According to binary-encounter-Bethe (BEB) theory on G0W0 levels//ωB97X-D3(BJ), gaseous IF (name: iodine monofluoride) (remark: not checked against measurements) has a total electron-impact ionization cross section at 100 eV of 5.76 Å², a total electron-impact ionization cross section at 200 eV of 4.59 Å², a total electron-impact ionization cross section at 500 eV of 2.73 Å² and a total electron-impact ionization cross section at 1000 eV of 1.66 Å².

At the binary-encounter-Bethe (BEB) theory on G0W0 levels//ωB97X-D3(BJ) level, gaseous BH3(PH3) (name: trihydrido(phosphine)boron) (remark: not checked against measurements) shows a total electron-impact ionization cross section at 100 eV of 7.78 Å², a total electron-impact ionization cross section at 200 eV of 5.80 Å², a total electron-impact ionization cross section at 500 eV of 3.24 Å² and a total electron-impact ionization cross section at 1000 eV of 1.92 Å².

At the binary-encounter-Bethe (BEB) theory on G0W0 levels//ωB97X-D3(BJ) level, gaseous RhCl3 (name: rhodium trichloride) (remark: not checked against measurements; a ground state's spin is unsure) shows a total electron-impact ionization cross section at 100 eV of 15.3 Å², a total electron-impact ionization cross section at 200 eV of 12.1 Å², a total electron-impact ionization cross section at 500 eV of 7.13 Å² and a total electron-impact ionization cross section at 1000 eV of 4.32 Å².